DFT results

Within ωB97M-V//ωB97X-D3(BJ), gaseous CF2CFCCF2 (remark: not checked against measurements) is found to have an adiabatic electron affinity of 2.31 eV.
Within transition-state theory on rev-vdW-DF2//r²SCAN+rVV10, the reaction [CHO2]* + HfCl4 → Cl* + [CHO2]HfCl3* at a full inhibitor layer of HCOOH (bound by HCOOH → CHO2* + ½ H2; 7.6 per nm²) on bare Ru(0001) (1.57 nm² cell, gas at 10 Pa) (remark: not checked against measurements; from a constrained structure, not a true saddle; the product can fall back, so it assumes a further step that takes 1 s; the top may be a constrained point on the way into the layer; with estimated vibrations) is found to have a log10(r_net / s⁻¹) per site at 150 °C, competing reactions neglected of -2.5, a log10(r_net / s⁻¹) per site at 250 °C, competing reactions neglected of -4.6 and a log10(r_net / s⁻¹) per site at 350 °C, competing reactions neglected of -5.9.